H_O in a-InLaO (In:La = 5:1), q = -1, H–In = 1.80 and 2.35 Å, nearest O at 2.63 Å from H by DFT (r2SCAN) (remark: a learned potential made the glass; this method's wavenumbers just missed their lab check) -> wavenumber of the stiffest harmonic H mode 1516 cm-1, H Bader charge -0.46 e
Cl on N's site beside a vacancy of N in free-standing monolayer h-BN by hybrid DFT (HSE06) -> most stable charge state for E_F at midgap 0.00 e, maximum stable defect charge q_max 1 e, most negative stable charge state -1 e
amorphous InGaZnO_x (In/Ga/Zn molar ratio 1/2/1), In atom (bonded to 5 O; 3.56 Å from the defect) at interstitial H (charge -1; as H on metal; nearest metals Zn at 1.6 Å, Ga at 1.9 Å, Ga at 3.0 Å, Ga at 3.1 Å and Ga at 3.2 Å) by DFT (r2SCAN) (remark: not checked against measurements; a learned potential made the glass; usually not the lowest form at this charge; without the cell's charged background, about 0.2 eV higher per unit of positive charge; with the core hole its sign may differ) -> initial-state indium 1s core-electron binding energy minus its mean value in the film without defects 0.06 eV, In 1s binding energy shift in the initial-state approximation, relative to the same atom without the defect -0.16 eV
amorphous In-Ga-Zn oxide (In:Ga:Zn = 4:2:3), In atom (bonded to 5 O; 2.83 Å from the defect) at interstitial H (charge -1; as a hydroxyl; nearest metals Zn at 2.4 Å, In at 2.7 Å, In at 2.8 Å, In at 2.8 Å and Ga at 3.4 Å) by LAK on r2SCAN geometries (remark: such values missed their lab check, which had only other elements; a learned potential made the glass; it may ionize in a larger cell; metals trap two of the electrons, and in HSE06 such forms are almost never as stable as charge +1; includes a lasting rearrangement of the glass; the sign means little, as η is near 1) -> ¹¹⁵In C_Q 111 MHz